Computed values

Calculations on sulvanite-type Cu3TaTe4 with r2SCAN+rVV10 yield a net moment of 0.0 μB per atom.
With r²SCAN, we obtain for the (111) monoclinic O8Ta2Zn3 surface in C2/c a surface energy of 0.9 J/m².
Calculations on the (110) tetragonal CoPt8 surface in I4/mmm with r²SCAN yield a work function of 5.6 eV.
Calculations on triclinic CuHf15O32 in P1 with r²SCAN (remark: the magnetic order is undecided) yield a net moment of 0.1 μB per atom.
With RPBE, we obtain for the (001) tetragonal N5ScZr4 surface in I4/m (remark: on (001), with the saddle 0.08 eV below the gas) a barrier to splitting gaseous H2O in RPBE of 0.00 eV.
With r²SCAN, we obtain for the (01-11) surface of RuIr2Si2 in P-3m1 an adsorption energy of O by r2SCAN of 0.27 eV, an adsorption energy of CO by r2SCAN of -2.15 eV and an adsorption energy of O less that of CO by r2SCAN of 2.42 eV.
Calculations on tetragonal O5SiSr3 in P4/ncc with r²SCAN yield a shear modulus of 51 GPa and a Young's modulus of 121 GPa.
Calculations on Cu4ZrS4 in I-42m with HSE06 yield a volume of 19 Å³ per atom.
Calculations on Y3Ni6Zn5 in Immm with r²SCAN yield a net moment of 0.0 μB per atom.
Calculations on MgIn2S4 in Fd-3m with G0W0 with the Bethe-Salpeter equation (from r2SCAN) yield an energy of the lowest direct exciton by G0W0 and the Bethe-Salpeter equation of 2.97 eV.
With r²SCAN, we obtain for tetragonal BaPt3Si in P4mm a shear modulus of 48 GPa and a Young's modulus of 128 GPa.
Calculations on tetragonal Be8Cd7Ge16P32Pb in I-4 with HSEsol yield an energy of formation of -0.2 eV per atom.